Simulation summary

Q: What does r2SCAN+D3(BJ) give for a neutral Sc vacancy in Mg2ScTaO6 (R3) (40-atom cell, from the pure elements)?
A: The formation energy E_f is 14.09 eV.

Q: What does LDA give for the (11-20) face of trigonal mercury tin selenide HgSnSe (P3m1, No. 156) (4.1-Å-thick slab) (remark: doubtful: it includes the strain energy of another functional's geometry)?
A: The specific surface energy is 0.36 J/m2.

Q: What does HSE06 give for the (11-20) face of rhombohedral Hf2CSe (R3m, No. 160) (5.1-Å-thick slab)?
A: The VBM depth below vacuum is 3.68 eV.

Q: What does HSE06 give for VW3Pd2 (P4mm)?
A: The calculated band gap is 0.00 eV.

Task: estimate the PBEsol result for Pd substituting for Ni (site 2 of 4) in RhCo5Ni4 (P1) (1 in 12).
Answer: DOS within ~0.4 eV of E_F 1.215 states/eV per atom, spin polarisation in the vicinity of the Fermi level -51.32 %, total spin magnetic moment of the cell 34.76 Bohr magnetons and largest single-site spin moment (m_max) 1.765 Bohr magnetons

Q: What does HSE06 give for the (11-20) face of trigonal zirconium titanium arsenide Zr3TiAs4 (P3m1, No. 156) (7.5-Å-thick slab)?
A: The work function is 4.09 eV.

Task: estimate the r2SCAN+SOC result for the (110) surface of Y3Cu (P4/mmm) (9.8 Å film) (remark: doubtful: it includes the strain energy of another functional's geometry).
Answer: specific surface energy 0.99 J/m2

Q: What does r²SCAN give for the (110) face of orthorhombic Ba-Mg-Bi compound Ba2MgBi2 (Cmc2_1, No. 36) (4.8-Å-thick slab)?
A: The electron affinity χ is 2.05 eV.

Task: estimate the r²SCAN result for Lu substituting for Sc (next to 4 Cu, 7 Ga and 4 Sc) in Sc3Cu2Ga3 (Cmcm) (1 in 18).
Answer: DOS within ~0.4 eV of E_F 0.558 states/eV per atom

Q: What does HSE03 give for monoclinic Ca-Mg-Al-Ga compound Ca2Mg10AlGa3 (C2, No. 5)?
A: The cell volume per atom is 23.5 Å³ per atom.

Q: What does r²SCAN give for the Hf_Mo defect in trigonal molybdenum carbide Mo2C (P-31m, No. 162) (1/18 substitution)?
A: The DOS within ~0.4 eV of E_F is 0.586 states/eV per atom.

Q: What does BLYP give for the (110) face of tetragonal Ta-Ru compound Ta5Ru (P4/mmm, No. 123) (11.3-Å-thick slab)?
A: The work function is 4.17 eV.